First-principles data

According to hybrid DFT (HSE06), a Ge atom (bonded to 4 Ge at 2.45 to 2.46 Å; 8.4 Å into the Ge from the interface) in a stack of GeO2 on Ge(001) (remark: one small model of the interface) has an IAO-derived net atomic charge q(Ge) in the ground state of 0.00 e.